Fe<sub>2</sub>AsI(11-20) slab (P-6m2), 5.6 Å thick by DFT-PBEsol -> largest atomic spin magnetic moment 2.483 Bohr magnetons
NaS (sodium disulfide) (P31m), Va<sub>Na</sub> (q = 0) (site 2 of 2), sulfur-rich, 36 atoms/cell by DFT-PBE -> defect formation enthalpy ΔH<sub>f</sub> 0.62 eV
Au (gold) (Fm-3m) by r2SCAN+D3(BJ) -> electronic density of states near the Fermi level (within about 0.2 eV) 0.266 states/eV per atom, mean carrier speed at the Fermi energy 14.39 10⁵ m/s
Zr2SiGe (P21/m), (010) surface, 3.9 Å film by PW91 (remark: doubtful: it includes the strain energy of another functional's geometry) -> surface energy 1.73 J m⁻²
BaMgGe(100) slab (P4/nmm), 4.6 Å thick by DFT-PBEsol -> mean nearest-neighbour (NN) spacing 2.852 Å, separation of the film's two opposite outermost atomic planes 3.501 Å, minimum interatomic distance 2.695 Å
GaScAl<sub>2</sub>B<sub>2</sub>N<sub>6</sub> (Cm) by PET-OMAD-S+D3(BJ) (machine-learned potential) -> highest Γ-point phonon frequency of the simulation cell 1023 cm^-1
ordered In<sub>0.5</sub>Al<sub>0.5</sub>Sb (P-4m2), Sb<sub>Al</sub> (q = 0), cell size N<sub>atoms</sub> = 32 by HSE06@PBE -> calculated widest DOS gap near the Fermi level E<sub>F</sub> 0.426 eV, calculated occupied-unoccupied gap 0.426 eV
ZrRuSi (P-62m) by DFT-r2SCAN -> electronic density of states near the Fermi level (within about 0.4 eV) 0.424 states/eV per atom
Ga4TeSeS2 (Cm, No. 8) by r2SCAN+D3(BJ) -> V/N 24.4 Å^3/atom
ThPTe (P4/nmm) by DFT-r2SCAN -> lattice constant a 4.277 Å, c lattice constant 8.741 Å, volumetric mass density 8.114 g/cm³, mean nearest-neighbour (NN) spacing 3.046 Å, average bond length from P to its 8 closest atoms 2.979 Å
CsGaSe<sub>3</sub>(010) slab (P2<sub>1</sub>/c), 19.2 Å thick by DFT (LDA) (remark: doubtful: it includes the strain energy of another functional's geometry) -> surface energy 0.17 J m⁻²
ScIn<sub>2</sub>GaO<sub>6</sub> (R3), Ga<sub>In</sub> (q = 0) (site 2 of 2), 40-atom cell, chemical potentials of the pure elements by DFT-PBE -> defect formation enthalpy ΔH<sub>f</sub> -0.32 eV
Cd2ZnS2Se (I-4m2) by DFT-PBEsol -> formation enthalpy -0.64 eV/atom
Si<sub>3</sub>C (P3m1), Va<sub>Si</sub> (q = 0) (site 8 of 9), cell size N<sub>atoms</sub> = 36 by DFT (LDA) -> electronic density of states near the Fermi level (within about 0.4 eV) 0.169 states/eV per atom
SnO<sub>2</sub> (stannic oxide) (P3<sub>2</sub>21), (0001) surface plane, 10.6 Å thick by WC (remark: doubtful: it includes the strain energy of another functional's geometry) -> surface energy 0.40 J m⁻²
CaZn2Sb2 (P-3m1), Te substituting for Sb, 1 in 12 by LAK -> electronic density of states near the Fermi level (within about 0.4 eV) 0.166 states/eV per atom
ordered Mg<sub>0.5</sub>Zn<sub>0.5</sub>O (P-4m2) by DFT-PBE -> lattice constant a 3.282 Å, c lattice constant 4.548 Å
NbMoSe4 (P-6m2) by PBE+D3(BJ) -> electronic density of states near the Fermi level (within about 0.4 eV) 0.394 states/eV per atom
ordered Sn<sub>0.2</sub>Si<sub>0.8</sub>C (P3m1) by PBE+D3(BJ) -> calculated widest DOS gap near the Fermi level E<sub>F</sub> 0.692 eV, calculated occupied-unoccupied gap 0.692 eV
Al<sub>2</sub>B<sub>3</sub>P<sub>5</sub> (Cm) by WC -> calculated widest DOS gap near the Fermi level E<sub>F</sub> 0.436 eV, calculated occupied-unoccupied gap 0.436 eV
RuIr(11-20) slab (R-3m), 8.1 Å thick by DFT-PBEsol -> workfunction 4.70 eV
Ni2Cl3Br (C2/m), sheet, 1 layer by DFT-PBE -> total magnetic moment per atom 0.67 μB per atom
Mg<sub>2</sub>CdZn<sub>3</sub>O<sub>6</sub> (P31m) by DFT-PBE -> polycrystalline shear wave velocity 2.829 km/s, Debye temperature from elastic constants 403.5 K
cotunnite-type CaH2 (Pnma), (100) surface, 8.9 Å film by PET-OMat-S+D3(BJ) (machine-learned potential) -> surface energy 0.79 J m⁻²